Computed values

We ran anisotropic Eliashberg theory in PBEsol on trigonal ThIrP [#156] and found that its Tc (aniso. Eliashberg) is 1.0 K.